Calculated properties

crystal  theory  remark  migration energy of the Co–vacancy pair on Rh sites [eV]
Co diffusion in fcc Rh (bulk)  RPBE  the same calculation in r2SCAN missed its lab check  1.52